bare Co(0001) versus amorphous SiO2 with 4.1 OH per nm², initial uptake of dichlorobis(cyclopentadienyl)hafnium with no inhibitor, precursor at 10 Pa | transition-state theory on r2SCAN+rVV10 (no better than guessing on published processes) (remark: this method missed its lab check on sticking probabilities; first steps on ideal surfaces, not a film's selectivity; one patch of a glass that a learned potential made; the limits are for a further step that takes 1 s or no time; the reference surface relaxed to a lower form; the slab has a lower form; this approach missed its lab check on selectivity; uptake on Co(0001) may be too high; uptake on SiO2 may be too low) | lower limit of the common logarithm of the Co(0001)-to-SiO2 uptake-rate ratio at 150 °C 0.0 | upper limit of log10 of the uptake rate on Co(0001) over that on SiO2 at 150 °C 2.0